Ga3V3N8 [Pm] (-1.5% uniaxial strain along [001]) was studied in PBE, where its computed band gap Eg equals 0.64 eV.

ordered Sn0.5Ge0.5O [P4/nmm] was studied in HSE06@PBE, where its computed band gap Eg equals 1.31 eV.

ordered In0.25Ga0.75S [P3m1] was studied in HSE06@PBE, where its computed band gap Eg equals 2.09 eV.

Within GFN1-xTB (tight binding), AlB3As4 [Imm2] (at 1.5 GPa) is found to have a computed band gap Eg of 0.00 eV.